Computed values

According to r²SCAN, dilute O_N in Ti2AlN (titanium aluminum nitride) in No. 194 has a heat of solution ΔH_sol at the solubility limit of 0.26 eV and a volume difference relative to the pure host of -1.0 Å³ per solute atom.
At the r²SCAN level, a (010) slab of orthorhombic MgB12C2 (terminated by a half layer of Mg over BC) shows a direction-averaged surface stress (tensile positive) of -1.6 N/m.
At the r2SCAN with HSE06 band edges level, Cl_S in sulvanite copper niobium sulfide (under the most favorable growth conditions for the defect) shows a charge-state +1 formation energy (EF at the VB maximum) of -0.17 eV, a charge-state 0 formation energy (EF at the VB maximum) of 1.54 eV and a charge-state -1 formation energy (EF at the VB maximum) of 4.13 eV.
According to DD-RSH-CAM, Zn_i in 8H-zinc sulfide (remark: further charges may be stable) has a charge-state transition level (2+/+) referenced to the VBM of 2.74 eV, a charge-state transition level (2+/+) under the CBM of 1.36 eV, a charge-state transition level (+/0) referenced to the VBM of 2.98 eV and a charge-state transition level (+/0) under the CBM of 1.12 eV.
At the r²SCAN level, a (100) slab of Y2C3 (yttrium sesquicarbide) in No. 220 (terminated by a half layer of C over Y2C) shows a vacuum work function of 2.86 eV.
According to r²SCAN, a (102) slab of CuScOSe in No. 129 (terminated by CuO over Se, from the bulk band edges) has an electron affinity (EA) of 3.30 eV.
At the HSE06 level, a (33-1) slab of CdZn2Se3 (cadmium zinc selenide) in No. 9 (terminated by CdZn2Se3 over CdZn2Se3, from the bulk band edges) shows an ionization potential of 6.23 eV.
At the HSE06 level, the Si_Zn–V_Zn complex in B4 zinc oxide shows a charge-state transition level (2+/+) referenced to the VBM of 0.02 eV, a charge-state transition level (2+/+) under the CBM of 2.51 eV, a charge-state transition level (+/0) referenced to the VBM of 0.52 eV and a charge-state transition level (+/0) under the CBM of 2.01 eV.
At the r2SCAN with HSE06 band edges level, a vanadium-on-Li substitution in LiBeP (lithium beryllium phosphide) in No. 129 shows a charge-state transition level (+/0) referenced to the VBM of 1.14 eV and a charge-state transition level (+/0) under the CBM of 0.63 eV.
At the HSE06 level, the (001) surface of C6H6CuN8O4 in P21/c (ending in N (out of ON2) over N, CH, ON (out of ON2) and N, from the bulk band edges) shows an ionization potential of 8.29 eV.
At the HSE06 level, V_Zn in MgCd2ZnTe4 (magnesium cadmium zinc telluride) in No. 82 (remark: further charges may be stable) shows a charge-state transition level (2+/0) referenced to the VBM of 0.20 eV, a charge-state transition level (2+/0) under the CBM of 1.94 eV, a charge-state transition level (0/2-) referenced to the VBM of 0.75 eV and a charge-state transition level (0/2-) under the CBM of 1.39 eV.
At the r²SCAN level, a (001) slab of YbRh2Si2 (ytterbium rhodium silicide) in No. 139 (terminated by Si over 2 Rh) shows a vacuum work function of 4.72 eV.